First-principles data

Task: estimate the DFT-r2SCAN result for an O atom (bonded to 1 In and 2 Ga; to 2 In and 2 Ga without the defect; 2.46 Å from the defect) at an O vacancy (charge 0; the missing O was bonded to 1 In, 2 Ga and 1 Zn; nearest metals Ga at 1.5 Å, Zn at 1.8 Å, In at 2.3 Å, Ga at 2.8 Å and Zn at 3.1 Å) in amorphous indium gallium zinc oxide with an atomic ratio of In:Ga:Zn = 1:4:1 (remark: not checked against measurements; a learned potential made the glass; with the core hole its sign may differ).
Answer: initial-state O 1s core-level shift (CLS) from the mean O binding energy in the defect-free film 0.08 eV and change in the atom's initial-state O 1s binding energy on introducing the defect 0.01 eV

Task: estimate the DFT-r2SCAN result for an O atom (bonded to 2 In and 2 Zn; to 2 In and 1 Zn without the defect; 3.27 Å from the defect) at interstitial H (charge -1; as a hydroxyl; nearest metals Zn at 2.6 Å, Zn at 2.7 Å, In at 2.7 Å, Ga at 3.0 Å and Zn at 3.2 Å) in amorphous In-Ga-Zn oxide (In:Ga:Zn = 2:1:2) (remark: not checked against measurements; a learned potential made the glass; it may ionize in a larger cell; metals trap two of the electrons, and in HSE06 such forms are almost never as stable as charge +1; includes a lasting rearrangement of the glass; without the cell's charged background, about 0.2 eV higher per unit of positive charge; with the core hole its sign may differ).
Answer: initial-state O 1s core-level shift (CLS) from the mean O binding energy in the defect-free film -0.03 eV and change in the atom's initial-state O 1s binding energy on introducing the defect 0.21 eV

Q: What does DFT-r2SCAN give for an O atom (bonded to 1 In, 2 Ga and 1 Zn; 3.05 Å from the defect) at an O vacancy with one H 3.5 Å away (charge -1; as H on metal; the missing O was bonded to 2 In and 1 Ga; the metals nearest to the vacant site are In at 1.7 Å, In at 1.8 Å, In at 2.1 Å, In at 3.0 Å and In at 3.6 Å) in amorphous In-Ga-Zn oxide (In:Ga:Zn = 4:1:1) (remark: not checked against measurements; a learned potential made the glass; it may ionize in a larger cell; metals trap two of the electrons, and in HSE06 such forms are almost never as stable as charge +1; without the cell's charged background, about 0.2 eV higher per unit of positive charge; with the core hole its sign may differ)?
A: The initial-state O 1s core-level shift (CLS) from the mean O binding energy in the defect-free film is -0.05 eV and the change in the atom's initial-state O 1s binding energy on introducing the defect is 0.07 eV.

Task: estimate the DFT-r2SCAN result for an O atom (bonded to 1 Ga and 3 Zn; 2.89 Å from the defect) at interstitial H (charge -1; as a hydroxyl; nearest metals Zn at 2.5 Å, Ga at 2.5 Å, Zn at 2.5 Å, Ga at 2.6 Å and Ga at 3.0 Å) in a-Ga-Zn-O (cation ratio Ga:Zn = 1:1) (remark: not checked against measurements; a learned potential made the glass; metals trap two of the electrons; includes a lasting rearrangement of the glass; without the cell's charged background, about 0.2 eV higher per unit of positive charge; with the core hole its sign may differ).
Answer: initial-state O 1s core-level shift (CLS) from the mean O binding energy in the defect-free film 0.13 eV and change in the atom's initial-state O 1s binding energy on introducing the defect -0.02 eV

Q: What does DFT-r2SCAN give for an O atom (bonded to 2 In and 1 Ga; 2.69 Å from the defect) at interstitial H (charge +1; as a hydroxyl; nearest metals Ga at 2.2 Å, Ga at 2.4 Å, Ga at 2.5 Å, In at 2.9 Å and Ga at 3.3 Å) in a-In-Ga-O (cation ratio In:Ga = 1:2) (remark: not checked against measurements; a learned potential made the glass; without the cell's charged background, about 0.2 eV higher per unit of positive charge; with the core hole its sign may differ)?
A: The initial-state O 1s core-level shift (CLS) from the mean O binding energy in the defect-free film is 0.41 eV and the change in the atom's initial-state O 1s binding energy on introducing the defect is 0.14 eV.

Q: What does DFT-r2SCAN give for an O atom (neighbours In at 2.05 Å (which has 5 O), Zn at 2.07 Å (5 O), In at 2.07 Å (6 O), Zn at 2.31 Å (4 O); 2.65 Å from the defect) at interstitial H (charge -1; as H on metal; nearest metals Zn at 1.7 Å, Zn at 1.8 Å, In at 2.9 Å, Zn at 3.0 Å and Zn at 3.2 Å) in a-In-Zn-O (cation ratio In:Zn = 1:2) (remark: not checked against measurements; a learned potential made the glass; usually not the lowest form at this charge; without the cell's charged background, about 0.2 eV higher per unit of positive charge; with the core hole its sign may differ)?
A: The initial-state O 1s core-level shift (CLS) from the mean O binding energy in the defect-free film is -0.09 eV and the change in the atom's initial-state O 1s binding energy on introducing the defect is -0.54 eV.

Task: estimate the DFT-r2SCAN result for an O atom (bonded to 3 Ga; 2.72 Å from the defect) at interstitial H (charge -1; as H on metal; nearest metals Ga at 1.5 Å, Ga at 2.2 Å, Ga at 2.7 Å, Ga at 2.8 Å and Ga at 2.9 Å) in Ga2O3 in the amorphous phase (remark: not checked against measurements; a learned potential made the glass; usually not the lowest form at this charge; without the cell's charged background, about 0.2 eV higher per unit of positive charge; with the core hole its sign may differ).
Answer: initial-state O 1s core-level shift (CLS) from the mean O binding energy in the defect-free film 0.71 eV and change in the atom's initial-state O 1s binding energy on introducing the defect 0.03 eV

Q: What does DFT-r2SCAN give for an O atom (bonded to 2 In and 1 Ga; to 1 In and 2 Ga without the defect; 2.55 Å from the defect) at interstitial H (charge +1; as a hydroxyl; nearest metals Ga at 2.5 Å, In at 2.5 Å, Ga at 2.7 Å, In at 2.7 Å and Ga at 3.0 Å) in a-In-Ga-O (cation ratio In:Ga = 3:1) (remark: not checked against measurements; a learned potential made the glass; includes a lasting rearrangement of the glass; without the cell's charged background, about 0.2 eV higher per unit of positive charge; with the core hole its sign may differ)?
A: The initial-state O 1s core-level shift (CLS) from the mean O binding energy in the defect-free film is -0.10 eV and the change in the atom's initial-state O 1s binding energy on introducing the defect is 0.17 eV.

Q: What does DFT-r2SCAN give for an O atom (bonded to 3 In; 1.67 Å from the defect) at interstitial H (charge -1; as a hydroxyl; nearest metals In at 2.5 Å, In at 2.6 Å, In at 2.7 Å, In at 2.8 Å and In at 2.9 Å) in In2O3 in the amorphous phase (remark: not checked against measurements; a learned potential made the glass; it may ionize in a larger cell; metals trap two of the electrons, and in HSE06 such forms are almost never as stable as charge +1; includes a lasting rearrangement of the glass; without the cell's charged background, about 0.2 eV higher per unit of positive charge; with the core hole its sign may differ)?
A: The initial-state O 1s core-level shift (CLS) from the mean O binding energy in the defect-free film is 0.16 eV and the change in the atom's initial-state O 1s binding energy on introducing the defect is 0.42 eV.

Task: estimate the DFT-r2SCAN result for an O atom (bonded to 1 In and 2 Ga; 2.94 Å from the defect) at an O vacancy holding one H (charge +1; as H on metal; the missing O was bonded to 1 In and 2 Ga; nearest metals Ga at 1.6 Å, Ga at 2.0 Å, In at 2.5 Å, Ga at 3.3 Å and Ga at 3.6 Å) in a-In-Ga-O (cation ratio In:Ga = 1:5) (remark: not checked against measurements; a learned potential made the glass; without the cell's charged background, about 0.2 eV higher per unit of positive charge; with the core hole its sign may differ).
Answer: initial-state O 1s core-level shift (CLS) from the mean O binding energy in the defect-free film -0.07 eV and change in the atom's initial-state O 1s binding energy on introducing the defect 0.26 eV

Task: estimate the DFT-r2SCAN result for an O atom (bonded to 2 In and 2 Ga; 4.00 Å from the defect) at an O vacancy holding one H (charge -1; as H on metal; the missing O was bonded to 2 In and 2 Zn; nearest metals Zn at 1.7 Å, Zn at 1.9 Å, In at 2.4 Å, Zn at 2.5 Å and Ga at 3.2 Å) in amorphous indium gallium zinc oxide with an atomic ratio of In:Ga:Zn = 3:1:1 (remark: not checked against measurements; a learned potential made the glass; it may ionize in a larger cell; metals trap two of the electrons, and in HSE06 such forms are almost never as stable as charge +1; includes a lasting rearrangement of the glass; without the cell's charged background, about 0.2 eV higher per unit of positive charge; with the core hole its sign may differ).
Answer: initial-state O 1s core-level shift (CLS) from the mean O binding energy in the defect-free film 0.88 eV and change in the atom's initial-state O 1s binding energy on introducing the defect -0.10 eV

Task: estimate the DFT-r2SCAN result for an O atom (bonded to 3 In and 1 Zn; 3.87 Å from the defect) at interstitial H (charge +1; as a hydroxyl; nearest metals Zn at 2.4 Å, In at 2.5 Å, In at 2.6 Å, In at 2.7 Å and In at 3.0 Å) in amorphous indium gallium zinc oxide with an atomic ratio of In:Ga:Zn = 5:1:6 (remark: not checked against measurements; a learned potential made the glass; the structure isn't a minimum in HSE06; without the cell's charged background, about 0.2 eV higher per unit of positive charge; with the core hole its sign may differ).
Answer: initial-state O 1s core-level shift (CLS) from the mean O binding energy in the defect-free film 0.13 eV and change in the atom's initial-state O 1s binding energy on introducing the defect 0.11 eV

Task: estimate the DFT-r2SCAN result for an O atom (bonded to 1 Ga and 2 Zn; to 1 Ga and 3 Zn without the defect; 2.79 Å from the defect) at an O vacancy with one H 3.9 Å away (charge -1; as H on metal; the missing O was bonded to 4 Zn; the metals nearest to the vacant site are Zn at 1.6 Å, Zn at 1.8 Å, Zn at 1.9 Å, Zn at 2.1 Å and Zn at 2.9 Å) in a-Ga-Zn-O (cation ratio Ga:Zn = 1:2) (remark: not checked against measurements; a learned potential made the glass; it may ionize in a larger cell; metals trap two of the electrons, and in HSE06 such forms are almost never as stable as charge +1; without the cell's charged background, about 0.2 eV higher per unit of positive charge; with the core hole its sign may differ).
Answer: initial-state O 1s core-level shift (CLS) from the mean O binding energy in the defect-free film -0.46 eV and change in the atom's initial-state O 1s binding energy on introducing the defect -0.77 eV

Task: estimate the DFT-r2SCAN result for an O atom (bonded to 2 In and 1 Ga; 3.26 Å from the defect) at an O vacancy holding one H (charge -1; as H on metal; the missing O was bonded to 1 In and 2 Zn; nearest metals Zn at 1.8 Å, Zn at 2.0 Å, In at 2.1 Å, In at 3.3 Å and Ga at 3.4 Å) in amorphous indium gallium zinc oxide with an atomic ratio of In:Ga:Zn = 3:1:2 (remark: not checked against measurements; a learned potential made the glass; it may ionize in a larger cell; metals trap two of the electrons, and in HSE06 such forms are almost never as stable as charge +1; without the cell's charged background, about 0.2 eV higher per unit of positive charge; with the core hole its sign may differ).
Answer: initial-state O 1s core-level shift (CLS) from the mean O binding energy in the defect-free film 0.05 eV and change in the atom's initial-state O 1s binding energy on introducing the defect -0.05 eV

Task: estimate the DFT-r2SCAN result for an O atom (bonded to 2 In, 1 Ga and 1 Zn; 3.98 Å from the defect) at interstitial H (charge +1; as a hydroxyl; nearest metals In at 2.4 Å, In at 2.6 Å, Ga at 3.0 Å, In at 3.1 Å and In at 3.3 Å) in amorphous In-Ga-Zn oxide (In:Ga:Zn = 3:2:1) (remark: not checked against measurements; a learned potential made the glass; without the cell's charged background, about 0.2 eV higher per unit of positive charge; with the core hole its sign may differ).
Answer: initial-state O 1s core-level shift (CLS) from the mean O binding energy in the defect-free film -0.07 eV and change in the atom's initial-state O 1s binding energy on introducing the defect 0.01 eV

Q: What does DFT-r2SCAN give for an O atom (bonded to 1 Ga and 2 Zn; 2.67 Å from the defect) at an O vacancy holding two H (charge 0; as two H on metals; the missing O was bonded to 1 In and 3 Zn; nearest metals Zn at 1.8 Å, In at 1.9 Å, Zn at 2.0 Å, Zn at 3.2 Å and Zn at 3.2 Å) in InGaZnO4 (amorphous, low density, 4.75 g/cm³) (remark: not checked against measurements; a learned potential made the glass; includes a lasting rearrangement of the glass; with the core hole its sign may differ)?
A: The initial-state O 1s core-level shift (CLS) from the mean O binding energy in the defect-free film is 0.04 eV and the change in the atom's initial-state O 1s binding energy on introducing the defect is 0.27 eV.